Simulation summary

* CoF<sub>5</sub>Hg in #15: r2SCAN+U D<sub>calc</sub> 5.95 g cm⁻³, energy above the convex hull of competing phases 14 meV atom⁻¹
* Ag<sub>2</sub>F<sub>12</sub>Mn<sub>3</sub> in #5: PBE net magnetization 0.65 μB/atom
* TiWO4 in I41md: r2SCAN mean atomic volume 10.9 A^3/atom
* NaO<sub>2</sub>Tl in #166: PBE D<sub>calc</sub> 7.65 g cm⁻³, energy above the convex hull of competing phases -126 meV atom⁻¹, cohesion energy 3.38 eV per atom
* Al<sub>2</sub>MgO<sub>6</sub>Ti in #146: a fit to the RPA's screening (on r2SCAN's bands) inverse screening radius 1.47 Å⁻¹
* F<sub>9</sub>Mn<sub>2</sub>Rb<sub>3</sub> in #5: r2SCAN+U+rVV10 mean atomic volume 15.8 A^3/atom
* F<sub>3</sub>W in #12: r2SCAN+U+rVV10 maximum local magnetic moment 1.37 Bohr magnetons, μ<sub>0M</sub> 0.00 T, min(E<sub>non</sub>-FM) − E<sub>FM</sub> -416 meV per magnetic atom
* Mg2SnO4 in P4122, gap: G0W0, wavelength: 589, thickness: 500: r2SCAN with independent particles and G0W0's gap, where absorption reaches 1 per μm (remark: by direct transitions alone, 0.15 eV above the indirect gap) photon energy at α = 1 × 10⁴ cm⁻¹ 5.94 eV